Simulation summary

Calculations on NbMo4 (R-3m) with HSE06 yield a mean density of states in a window of roughly ±0.2 eV centred on EF of 0.377 states/eV per atom, a modulus of rigidity (Hill average) of 123.8 GPa, a Young's modulus E in the Hill approximation of 322.1 GPa, a C11 of 425.4 GPa, a C12 of 173.4 GPa and a C13 of 205.1 GPa.

Calculations on trigonal Hf1 S3 Te1 Zr1 (P3m1, #156) ((0001) in-plane biaxial strain of +0.75%) with r2SCAN+D3(BJ) yield a mean density of states in a window of roughly ±0.2 eV centred on EF of 0.183 states/eV per atom, an E_strained − E_unstrained of 1.161 meV/atom and a mean in-plane normal stress in the tension-positive convention of 1.065 GPa.

Calculations on ω-niobium metal (P6/mmm, #191) with rMS-RPBEl yield a mean density of states in a window of roughly ±0.2 eV centred on EF of 0.962 states/eV per atom and an average band velocity magnitude at EF of 4.476 10⁵ m/s.

Calculations on CrNi5 (Cmmm) with LDA yield a mean density of states in a window of roughly ±0.2 eV centred on EF of 1.579 states/eV per atom, a spin polarization around the Fermi energy of 24.86 % and a highest spin magnetic moment among all atomic sites of 1.247 μ_B.

With HSE12s, we obtain for tetragonal Sb1 Ti1 Zr2 (P4/mmm, #123) a mean density of states in a window of roughly ±0.2 eV centred on EF of 0.861 states/eV per atom and an average band velocity magnitude at EF of 3.509 10⁵ m/s.

With r2SCAN, we obtain for trigonal Au2 Cd2 Mg1 Y1 (P-3m1, #164) ((0001) in-plane biaxial strain of +1.5%) a mean density of states in a window of roughly ±0.2 eV centred on EF of 0.455 states/eV per atom, an E_strained − E_unstrained of 5.691 meV/atom and a mean in-plane normal stress in the tension-positive convention of 2.823 GPa.

Calculations on orthorhombic P2 Sc3 Se1 (Immm, #71) with HSE06 yield a mean density of states in a window of roughly ±0.2 eV centred on EF of 0.235 states/eV per atom.

Calculations on Mg2Si (P-62m) with vdW-DF2 yield a mean density of states in a window of roughly ±0.2 eV centred on EF of 0.240 states/eV per atom.

Calculations on trigonal Mn1 Te4 Ti1 (P-3m1, #164) (under an applied pressure of 0.5 GPa) with r2SCAN yield a mean density of states in a window of roughly ±0.2 eV centred on EF of 0.493 states/eV per atom, a spin polarization around the Fermi energy of 52.19 % and a highest spin magnetic moment among all atomic sites of 3.603 μ_B.

Calculations on hexagonal vanadium disilicide (P6_222, #180) (at the lattice parameters of HfSi2) with HSE06 yield a mean density of states in a window of roughly ±0.2 eV centred on EF of 0.442 states/eV per atom.

With r2SCAN+D3(BJ), we obtain for rhombohedral Al1 C1 Nb2 (R-3m, #166) a mean density of states in a window of roughly ±0.2 eV centred on EF of 0.555 states/eV per atom and an average band velocity magnitude at EF of 4.254 10⁵ m/s.

Calculations on hexagonal Al3 Rh1 (P6_3/mmc, #194) (at the lattice parameters of CoAl3) with HSE06 yield a mean density of states in a window of roughly ±0.2 eV centred on EF of 0.138 states/eV per atom.

With TASK, we obtain for Cu2Al3 (P-3m1) a mean density of states in a window of roughly ±0.2 eV centred on EF of 0.182 states/eV per atom.

With HSE06, we obtain for hexagonal As1 La1 Sb1 (P-6m2, #187) a mean density of states in a window of roughly ±0.2 eV centred on EF of 0.459 states/eV per atom.

Calculations on CrRh4 (I4/m) (+0.5% uniaxial strain along [100]) with r2SCAN+rVV10 yield a mean density of states in a window of roughly ±0.2 eV centred on EF of 0.953 states/eV per atom, a spin polarization around the Fermi energy of 24.18 % and a highest spin magnetic moment among all atomic sites of 2.847 μ_B.

Calculations on Sr2NiCuSb2 (P-6m2) (-1.2% biaxial strain in the (0001) plane) with r2SCAN+rVV10 yield a mean density of states in a window of roughly ±0.2 eV centred on EF of 0.467 states/eV per atom, an E_strained − E_unstrained of 3.623 meV/atom and a mean in-plane normal stress in the tension-positive convention of -2.049 GPa.

Calculations on MgYCu2 (P4/mmm) (on the lattice of MgScCu2) with HSE03 yield a mean density of states in a window of roughly ±0.2 eV centred on EF of 0.476 states/eV per atom and an average band velocity magnitude at EF of 5.782 10⁵ m/s.

With PBEsol, we obtain for cubic Fe5 Hf1 (F-43m, #216) (under an applied pressure of 2.5 GPa) a mean density of states in a window of roughly ±0.2 eV centred on EF of 0.910 states/eV per atom, a spin polarization around the Fermi energy of -22.85 % and a highest spin magnetic moment among all atomic sites of 2.800 μ_B.

With PBEsol, we obtain for hexagonal C2 Mo1 Sc1 (P6_3/mmc, #194) a mean density of states in a window of roughly ±0.2 eV centred on EF of 0.622 states/eV per atom, a modulus of rigidity (Hill average) of 113.0 GPa, a Young's modulus E in the Hill approximation of 295.9 GPa, a C11 of 450.0 GPa, a C12 of 127.6 GPa and a C13 of 188.4 GPa.

With mBEEF, we obtain for monoclinic Ga1 Se2 Sm1 (Pm, #6) a mean density of states in a window of roughly ±0.2 eV centred on EF of 0.731 states/eV per atom, an average band velocity magnitude at EF of 1.859 10⁵ m/s, a spin polarization around the Fermi energy of 61.17 % and a highest spin magnetic moment among all atomic sites of 5.380 μ_B.

Calculations on hexagonal Al2 Rh3 Y1 (P6/mmm, #191) with r2SCAN yield a mean density of states in a window of roughly ±0.2 eV centred on EF of 0.509 states/eV per atom, a direction-averaged Drude plasma frequency of 5.056 eV, a bare in-plane plasma frequency ωp,ab of 2.763 eV, a Drude plasma frequency for light polarized along c of 7.837 eV, a direction-averaged ρλ of 12.79 10⁻¹⁶ Ω m² and a resistivity–mean free path product in the basal plane of 31.95 10⁻¹⁶ Ω m².

With r2SCAN, we obtain for monoclinic Au1 In1 Te4 (C2/m, #12) ((001) in-plane biaxial strain of +3%) (remark: doubtful: the cell's symmetry or starting geometry may have kept it from a lower structure) a mean density of states in a window of roughly ±0.2 eV centred on EF of 0.569 states/eV per atom, an E_strained − E_unstrained of 50.68 meV/atom and a mean in-plane normal stress in the tension-positive convention of 3.046 GPa.

Calculations on cubic Ir1 Sn2 (Fm-3m, #225) with WC yield a mean density of states in a window of roughly ±0.2 eV centred on EF of 0.446 states/eV per atom and an average band velocity magnitude at EF of 7.519 10⁵ m/s.

Calculations on cubic Fe2 Pb1 Ti1 (Fm-3m, #225) with LDA yield a mean density of states in a window of roughly ±0.2 eV centred on EF of 0.380 states/eV per atom, an average band velocity magnitude at EF of 1.678 10⁵ m/s, a modulus of rigidity (Hill average) of 93.86 GPa, a Young's modulus E in the Hill approximation of 244.6 GPa, a C11 of 327.5 GPa and a C12 of 146.5 GPa.

With r2SCAN, we obtain for tetragonal Ga2 Nb3 (P4/mbm, #127) a mean density of states in a window of roughly ±0.2 eV centred on EF of 0.396 states/eV per atom.

Calculations on tetragonal Cu1 Pt1 W2 (P4/mmm, #123) with LDA (remark: doubtful) yield a mean density of states in a window of roughly ±0.2 eV centred on EF of 0.774 states/eV per atom and an average band velocity magnitude at EF of 3.746 10⁵ m/s.

With r2SCAN-L, we obtain for NbAgCu4 (F-43m) a mean density of states in a window of roughly ±0.2 eV centred on EF of 0.539 states/eV per atom.

With sX-LDA, we obtain for cubic Ag1 Pd1 (Pm-3m, #221) (remark: doubtful) a mean density of states in a window of roughly ±0.2 eV centred on EF of 0.159 states/eV per atom.

With N12, we obtain for SrCdZn2Sn (Imm2) a mean density of states in a window of roughly ±0.2 eV centred on EF of 0.383 states/eV per atom.

With WC, we obtain for HfTiAu2 (P4mm) a mean density of states in a window of roughly ±0.2 eV centred on EF of 0.511 states/eV per atom and an average band velocity magnitude at EF of 4.438 10⁵ m/s.

Calculations on A15 Ta3Au ((001) in-plane biaxial strain of +0.5%) with PBEsol yield a mean density of states in a window of roughly ±0.2 eV centred on EF of 1.474 states/eV per atom, an E_strained − E_unstrained of 1.202 meV/atom and a mean in-plane normal stress in the tension-positive convention of 2.256 GPa.

With rev-vdW-DF2, we obtain for tetragonal Al1 Mg2 Y3 (P4/mmm, #123) (at the lattice parameters of Y3Ag2Al) a mean density of states in a window of roughly ±0.2 eV centred on EF of 0.905 states/eV per atom.